Q: What does optB88-vdW//rev-vdW-DF2 give for Nb(CH3)3Cl2* → Nb(CH2)(CH3)2Cl2* + H* over Si-terminated NbSi2(10-12) in the presence of 6.5 CH3 per nm² (1.53 nm² cell) (remark: the same calculation in rev-vdW-DF2 missed its lab check on clean surfaces' barriers; the barrier may be far too high, as the path may not begin at the reactant's lowest pose; the saddle has no imaginary mode on a rigid slab; the surface itself rearranges; the layer rearranges into a higher form than its reference, and a lower one may exist; may include a further rebuilding of the surface)?
A: The apparent activation barrier, referenced to the gas-phase reactant is 0.47 eV.

Task: estimate the HSE06 on r2SCAN geometries result for an H atom (neighbours Zn at 1.71 Å (which has 3 O), Zn at 1.74 Å (3 O); nearest O at 2.61 and 2.93 Å) at an O vacancy holding two H (charge 0; as two H on metals; the missing O was bonded to 4 Zn; nearest metals Zn at 1.8 Å, Zn at 2.1 Å, Zn at 2.4 Å, Zn at 2.8 Å and Ga at 3.4 Å) in amorphous indium gallium zinc oxide with an atomic ratio of In:Ga:Zn = 1:3:6 (remark: such values missed their lab check, which had only other elements; a learned potential made the glass).
Answer: ²H quadrupole coupling constant C_Q -0.037 MHz and electric-field-gradient (EFG) asymmetry η 0.64

Task: estimate the hybrid DFT (HSE06) result for P on Si's site with added H near the interface of nitrided SiO2 on the polar faces of 4H-SiC (3.3 Å into the 4H-SiC from interface 1, the Si face, (0001), of 4H-SiC against nitrided SiO2) (remark: one site in one model; the passivant doesn't stay bonded at the defect).
Answer: net spin moment, q = 0 0.00 μ_B

Q: What does DFT (r2SCAN) give for an O atom (bonded to 3 In; 2.80 Å from the defect) at interstitial H (charge -1; as H on metal; nearest metals In at 1.8 Å, In at 2.1 Å, In at 2.8 Å, In at 2.9 Å and In at 3.5 Å) in a-InGaO (In:Ga = 3:1) (remark: such values missed their lab check; a learned potential made the glass; usually not the lowest form at this charge)?
A: The C_Q (e²qQ/h) of ¹⁷O is 5.36 MHz and the electric-field-gradient (EFG) asymmetry η is 0.51.

Task: estimate the r2SCAN+rVV10 with HSE06 band edges result for a sodium interstitial defect in clausthalite (PbSe) (in the growth that favours it most, with chemical potentials relative to the elements of -1.21 eV for Na) (remark: a lower state may be missing; not checked against measurements).
Answer: formation energy (charge +1, Fermi level at VBM) 0.55 eV and defect formation energy at mid-gap 0.91 eV

Task: estimate the DFT (r2SCAN) result for S replacing Al at the θ-CuAl2(001)/WC-type TaN(0001) coincidence interface (Al-terminated CuAl2, N-terminated TaN) (most stable site, one solute atom per 1.08 nm², matched at 3:15 surface cells, rotated by 15°, TaN strained by 0.1% and -3.7%) (remark: an idealized interface, with no sites tried inside the TaN).
Answer: shortest S–Al interatomic distance involving the solute 2.27 Å, shortest S–N interatomic distance involving the solute 3.10 Å and Voronoi volume VV of solute S 17.5 Å^3

Q: What does DD-RSH-CAM give for a lead substitutional on aluminum in normal spinel MgAl2O4 (remark: spin-orbit coupling matters here, and is left out; a charge may not be stable; the host's gap may be too wide; this method missed its lab check)?
A: The (-1/-2) level relative to the valence band maximum is 8.55 eV, the (-1/-2) level's depth below the conduction band minimum is 0.68 eV, the (-2/-3) level relative to the valence band maximum is 8.72 eV and the (-2/-3) level's depth below the conduction band minimum is 0.51 eV.

Task: estimate the r2SCAN+rVV10 result for Sr-substituted polar orthorhombic Hf0.5Zr0.5O2 with Sr on 3.12% of cation sites and 1.56% of the O sites vacant to compensate it ((001) film at -1% biaxial strain, one quasi-random Zr16Hf15SrO63 cell, uniform polarization reversal with oxygen crossing the cation planes, through Pbcm) (remark: this method missed its lab check; real films switch at far lower fields).
Answer: intrinsic coercive field from the maximum slope of the switching path, forward 17.8 MV/cm and Ec,int from the path's maximum slope, backward direction 18.4 MV/cm

Q: What does transition-state theory on HSE06-D3(BJ)//r2SCAN+rVV10 with a ωB97M-V cluster correction give for the etch step (*O)2Si(OH)2 + H2O(g) + H2O(g) → (*O)Si(OH)3 + *OH + H2O(g) (H2O breaking the Si-O back bond, with a second H2O as the proton's relay; once the site has reacted with 1 H2O) on SiO2 (amorphous, free surface OH: 1.4 nm⁻²) (at the Si that starts bonded to O at 1.61, O at 1.62, O at 1.63 and O at 1.63 Å, whose 1.63 Å bond breaks, 1.45 nm² cell) (remark: r2SCAN+rVV10 missed its lab check on barriers; one patch of a glass that a learned potential made; one site of one small amorphous model; the barrier may be largely the molecule's release from another site; the products lie above the transition state; the surface is metastable, as it has a lower form)?
A: The log base 10 of the per-second reaction rate constant of the adsorbed species at 25 °C is -3.1, the log base 10 of the per-second reaction rate constant of the adsorbed species at 250 °C is 4.0 and the log base 10 of the per-second reaction rate constant of the adsorbed species at 600 °C is 7.9.

Task: estimate the r2SCAN+rVV10//rev-vdW-DF2 result for the reaction IrF6* → IrF5* + F* on Al/Ir-terminated IrAl(110) precovered with 2.9 CH3CH(CH2)CH3 per nm² (1.02 nm² cell) (remark: the same calculation in rev-vdW-DF2 missed its lab check on clean surfaces' barriers; the clean surface's value is doubtful).
Answer: ETS(covered) − ETS(clean), both relative to the gas phase -1.11 eV

Q: What does ωB97M-V without VV10//ωB97X-D3(BJ) give for gaseous NbHEt4 (name: tetraethylhydridoniobium) (remark: not checked against measurements)?
A: The mean static electronic polarisability is 22.7 Å^3.

Task: estimate the PBEsol ΔSCF on r2SCAN+rVV10 geometries result for a surface Rh atom (bonded to 9 Rh, and to Ga of the adsorbate; level with the adsorbate-free surface's top heavy atom) beside intact adsorbed GaCl3 on pristine Rh(111) (coverage 1.01 per nm²) (remark: its lab check passed, but had no case like this; at best metastable, as a reacted form is lower).
Answer: Rh 3d5/2 BE (vs. EF, one-point calibration to experiment) 306.94 eV and Rh 3d5/2 relative binding energy (substrate line set to zero) -0.28 eV

Task: estimate the PBEsol on r2SCAN geometries result for Mo on V's site in V2N [P-31m] (rich limits set by the pure elements or spontaneous vacancies, ignoring other compounds) (remark: not checked against measurements).
Answer: heat of solution of bulk molybdenum at the V-rich limit 1.10 eV and heat of solution of bulk molybdenum at the N-rich limit -0.58 eV

Task: estimate the harmonic transition-state theory on r2SCAN+rVV10//rev-vdW-DF2 result for the reaction Hf(N(CH3)2)3(Cp)* → Hf(cyclo[CCHCHCHCH])(N(CH3)2)3* + H* on Si-terminated HfSi(210) (axes b < c < a) (remark: the same calculation in rev-vdW-DF2 missed its lab check on barriers; an adsorbate's ring lies on the surface, and has nearly left its metal).
Answer: log10 of the reverse reaction rate per site in s⁻¹ at unit coverages and 300 °C -3.3

Task: estimate the r2SCAN+rVV10 result for the band of the bend of GeH bonded to Ge and two Si (2 modes per cell) at the reacting site after the step SiH4(g) → SiH3* + H* (at the two atoms of one dimer (bare Ge and bare Ge)) on Si(001)-(2×1):H surface (termination intact outside the sites involved) (2.4 nm² cell) (remark: not checked against measurements; the product may have lower forms).
Answer: infrared intensity I⊥ (per cell, field perpendicular to the surface plane) 0.5 km/mol

Task: estimate the r2SCAN+rVV10 result for a neutral N atom on Sb's site in clean InSb (110) (1.80 nm² cell) (remark: this method missed its lab check).
Answer: ΔE_seg(L6→L1, the top layer), negative for favourable segregation -0.19 eV, segregation energy from the sixth atomic layer to the second atomic layer, negative if favourable -0.36 eV, segregation energy from the 6th to the 3rd atomic layer, negative if favorable 0.08 eV and segregation energy to the 4th atomic layer from the 6th (negative = energetically favored) -0.06 eV

Task: estimate the B3LYP-D4/C-PCM result for the first intermediate in the aqueous cleavage of the Si-N bond of SiF3-NHSiH3 (a cluster model of silicon nitride) by HF (1 further explicit water, etchant at 1 mol/L, associative path; at this point: adduct).
Answer: distance between the central Si and the leaving N 1.706 Å

Task: estimate the DFT (r2SCAN) result for tetragonal (P42/nmc) ZrO2 with Zn on 3.12% of the cation sites and compensating vacancies on 1.56% of the O sites (clamped to the polar phase's (111) plane at 0% biaxial strain, in its own lowest orientation, one quasi-random Zr31ZnO63 cell) (remark: the same calculation in r2SCAN+rVV10 missed its lab check).
Answer: energy relative to the polar orthorhombic Pca2_1 film 17.2 meV per formula unit

Q: What does r2SCAN+rVV10 give for the clean α-Al2O3(0001) surface with an adsorbed Nb_3 cluster (lowest heaped or upright form) (remark: the heaped form may be barely stable, or a saddle)?
A: The r_min(Nb-Nb) within the cluster is 2.26 Å, the nearest-neighbour distance to surface O is 2.17 Å, the net atomic charge summed over the cluster, Bader method is 1.12 e, the total Hirshfeld spin moment of the cluster is 3.3 μ_B and the E_adh, frozen free-cluster reference (positive = bound) is 6.23 eV.

Q: What does HSE06-D3(BJ)//r2SCAN+rVV10 give for the reaction Sc* + 3 F* + 3 HCOOH(g) → Sc vacancy + Sc(HCOO)3(g) + 3 HF(g) at a top Sc atom (originally bonded to 6 F) on ScF3(100) at its sixfold site (1.62 nm² cell) (remark: r2SCAN+rVV10 missed its lab check on which materials etch; includes a rearrangement of the surface; the vacancy's form may be peculiar to r2SCAN+rVV10)?
A: The overall reaction energy per removed atom is 4.71 eV.

Task: estimate the HSE06//r2SCAN+rVV10 result for a single O adatom supported on a MoTe2 monolayer sheet (remark: the same calculation in r2SCAN+rVV10 missed its lab check on barriers).
Answer: lowest hopping diffusion barrier 1.050 eV

Q: What does B2GP-PLYP-D3(BJ)//ωB97X-D3(BJ) give for the gas-phase ion-pair formation e⁻ + Co(EtCp)F → Co(EtCp)⁺ + F⁻ + e⁻ (remark: not checked against measurements)?
A: The thermodynamic threshold (T = 0 K) is 8.58 eV.

Task: estimate the ωB97M-V/SMD//B3LYP-D4 result for the H3PO4-assisted Si-O hydrolysis step in aqueous etching of SiGe (modeled by the SiH(GeH3)2-OH cluster) (3 further explicit waters, etchant at 1 mol/L, associative path) (remark: this method missed its lab check; in ωB97M-V/SMD it lies below a neighboring minimum, so is no barrier from that side).
Answer: Gibbs free energy of TS2 (Si–O bond cleavage with H transfer) relative to the separated reactants at 25 °C 59.3 kJ mol⁻¹

Task: estimate the DFT (r2SCAN) result for a Ga atom (bonded to 5 O; 3.94 Å from the defect) at interstitial H (charge -1; as a hydroxyl; nearest metals Zn at 2.5 Å, Zn at 2.5 Å, Zn at 3.3 Å, Zn at 3.4 Å and Zn at 3.6 Å) in amorphous Ga-Zn oxide (Ga:Zn = 1:5) (remark: such values missed their lab check; a learned potential made the glass; it may ionize in a larger cell; metals trap two of the electrons, and in HSE06 such forms are almost never as stable as charge +1).
Answer: gallium-71 quadrupolar coupling C_Q 8.6 MHz and electric-field-gradient (EFG) asymmetry η 0.52

Task: estimate the hybrid DFT (HSE06) result for a complex of an yttrium substitutional on lanthanum and an yttrium substitutional on lanthanum in A-type La2O3 (charge -1, spin 1/2, about C1 symmetry, nucleus: Y with 7 O at 2.22 to 2.95 Å, part of the defect, 5.26 Å from the atom with the most spin) (remark: the defect's images may have set the spin's place).
Answer: net unpaired spin inside the atomic Voronoi polyhedron 0.044 electrons, p contribution to the site's PAW-sphere spin magnetisation 0.004 electrons, d-orbital spin population in the atom's PAW sphere 0.031 electrons and f-electron spin density integrated over the atomic PAW sphere 0.002 electrons

Task: estimate the hybrid DFT (HSE06) result for Fe on Ga's site next to P on N's site in wurtzite GaN [P63mc] (charge -1, spin 2, about Cs symmetry, nucleus: Fe with 3 N at 1.99 to 2.07 Å and 1 P at 2.25 Å, part of the defect and with the most spin) (remark: transition-metal guests' couplings missed their lab check; the orbital term is left out, and may be large).
Answer: A_iso(⁵⁷Fe) -12.2 MHz and iron-57 axial hyperfine constant (A∥ − A_iso)/2 5.55 MHz

Task: estimate the DFT (r2SCAN) result for a Zn atom (bonded to 4 O; 3.52 Å from the defect) at an O vacancy holding two H (charge 0; as two H on metals; the missing O was bonded to 1 In, 1 Ga and 2 Zn; nearest metals In at 2.1 Å, Zn at 2.1 Å, Zn at 2.1 Å, Ga at 2.5 Å and Zn at 3.4 Å) in amorphous indium gallium zinc oxide with an atomic ratio of In:Ga:Zn = 1:1:2 (remark: not checked against measurements; a learned potential made the glass; with the core hole its sign may differ).
Answer: initial-state Zn 1s binding energy relative to the average for zinc in the defect-free film -0.04 eV and initial-state Zn 1s core-level binding energy shift relative to the same atom in the defect-free structure 0.17 eV

Task: estimate the RPBE on rescaled r2SCAN geometries result for a freestanding nanowire (growth direction [0001], diameter 0.61 nm) of Al3 Cu2 [P-3m1] (10 atoms per repeat, as Al6Cu4, 300 K, current along the wire) (remark: not checked against measurements; partly reconstructed from the ideal cut; gapped, so only thermal carriers conduct and the value is very unsure).
Answer: ballistic Landauer conductance 0.0741 G₀, ballistic conductance normalised to cross-sectional area 0.0190 ×10¹⁵ S/m², ratio of ballistic conductance per cross-sectional area to that of the bulk 0.0310 and σ/σ_bulk (same constant τ) 0.0096

Q: What does DFT (r2SCAN) give for Pr-substituted polar orthorhombic Hf0.5Zr0.5O2 with Pr on 6.25% of cation sites and 1.56% of the O sites vacant to compensate it (stress-free, one quasi-random Hf15Zr15Pr2O63 cell, single domain, axis 1 the long one and 3 along the polarization as counted from fluorite) (remark: not checked against measurements)?
A: The elastic stiffness constant C11 is 339 GPa, the elastic stiffness constant C22 is 369 GPa, the elastic stiffness constant C33 is 368 GPa, the elastic stiffness constant C23 is 122 GPa, the elastic stiffness constant C13 is 103 GPa and the elastic stiffness constant C12 is 132 GPa.

Task: estimate the DFT (r2SCAN) result for anatase TiO2:Ge (I41/amd) with Ge_Ti on 1.56% of Ti sites, 4.6×10²⁰ cm⁻³ (periodic array of neutral dopants, at the undoped r2SCAN lattice, no spin-orbit coupling) (remark: not checked against measurements).
Answer: CB group velocity divided by that of the pristine host, corrected for supercell folding and taken at the level one electron per impurity atom would reach 0.98, retained spectral weight (unfolded conduction band, at the level for 1 electron/dopant) 97 %, contribution of germanium orbitals to the conduction band at the hypothetical Fermi surface for one electron per dopant 0.0 % and conduction-band character from the original atom on the dopant site before substitution, at the one-electron-per-dopant Fermi level 1.5 %

Q: What does HISS + one-dimensional multiphonon theory with HSE06 coupling give for a platinum substitutional on gallium in Ga1 P1 (net spin 1 μB at charge -2 and 0 μB at charge -3) (remark: such values missed their lab check badly, and real capture can be far faster)?
A: The direct multiphonon electron capture cross-section at 300 K, charge state -2 is 2.1e-18 cm².

Q: What does rev-vdW-DF2 give for C49-TiSi2(021), Si-terminated, with one top-plane Si replaced by Ti (axes a < c < b) (remark: the real surface would probably be partly covered by its own adatoms; metastable, as the impurity lies lower away from the site)?
A: The height of the titanium atom over the uppermost atoms of the pristine surface is 0.28 Å, the off-centre displacement of the titanium atom is 0.63 Å, the distance between Ti and the closest Si atom is 2.54 Å, the distance d(Ti–Ti) to the nearest Ti is 2.68 Å, the AIM atomic charge q_Ti is 0.70 e and the largest shift in a host atom's position is 0.20 Å.